Calculated properties

formula  case  theory  remark  result
a regular Hf atom (as a self-trapping site) near the interface of amorphous HfO2 on amorphous SiO2  0.9 Å into the amorphous HfO2 from interface 2, at a site bonded to 5 O, Fermi level at the VBM of amorphous HfO2  HISS  one site in one model; not checked against measurements  energy to form charge state 0 from the neutral as-built site 0.00 eV
a regular Si-Si bond near the interface of SiO2 on Si0.5Ge0.5(001) strained to Si  1.5 Å into the Si0.5Ge0.5 from interface 1, at a site bonded to 1 Ge + 1 O + 2 Si, Fermi level at the VBM of Si0.5Ge0.5  hybrid DFT (HSE06)  one site in one model; not checked against measurements  energy to form charge state +2 from the neutral as-built site 2.16 eV; energy to form charge state 0 from the neutral as-built site 0.00 eV; energy to form charge state -1 from the neutral as-built site 0.86 eV
a regular Si atom (as a self-trapping site) near the interface of SiO2 on the polar faces of 4H-SiC (model 3)  1.9 Å into the amorphous SiO2 from interface 2, the C face, (000-1), of 4H-SiC against SiO2, at a site bonded to 4 O, Fermi level at the VBM of 4H-SiC  DFT (r2SCAN)  one site in one model; not checked against measurements  energy to form charge state 0 from the neutral as-built site 0.00 eV